Simulation summary

When ReLa3O8 in Cmcm, no. 63 is calculated with r²SCAN, the crystal density is 7.19 g/cc. We ran r²SCAN on Au6Ca2Sr in Immm, no. 71 (remark: elastically unstable) and found that its crystal density is 10.5 g/cc.